First-principles data

formula & space group & theory & result \\
\hline
MnNiP & P21/m & DFT-r2SCAN & first-neighbor distance r(Ni–P) 2.22 Å; first-neighbor distance r(Mn–P) 2.39 Å \\
LiCdInSe$_3$ (lithium cadmium indium selenide) & Cm & r2SCAN+rVV10 & first-neighbor distance r(Li–Se) 2.48 Å; first-neighbor distance r(In–Se) 2.54 Å; first-neighbor distance r(Cd–Se) 2.61 Å \\
Nb$_2$Ir$_2$GaSb (niobium iridium gallium antimonide) & I-42d & DFT-r2SCAN & first-neighbor distance r(Nb–Ir) 2.59 Å; first-neighbor distance r(Ir–Ga) 2.63 Å; first-neighbor distance r(Ir–Sb) 2.66 Å \\
RbUI$_6$ (rubidium uranium iodide) & C2/m & r2SCAN+rVV10 & first-neighbor distance r(U–I) 2.91 Å; first-neighbor distance r(Rb–I) 3.75 Å \\
Pd-Ga compound Pd$_2$Ga & P6$_3$/mmc & DFT-r2SCAN & first-neighbor distance r(Pd–Ga) 2.48 Å; minimum Pd–Pd interatomic distance 2.76 Å \\
Ca-Ir-Zn-Sn compound CaIrZnSn & Amm2 & DFT-r2SCAN & first-neighbor distance r(Ir–Zn) 2.62 Å; first-neighbor distance r(Ir–Sn) 2.65 Å; first-neighbor distance r(Ca–Ir) 2.84 Å \\
infinite-layer CuBaO$_2$ & - & DFT-r2SCAN & first-neighbor distance r(Cu–O) 1.98 Å; first-neighbor distance r(Ba–O) 2.76 Å \\
NaErP4O12 & P21/c & DFT-r2SCAN & first-neighbor distance r(P–O) 1.48 Å; first-neighbor distance r(Er–O) 2.27 Å; first-neighbor distance r(Na–O) 2.35 Å \\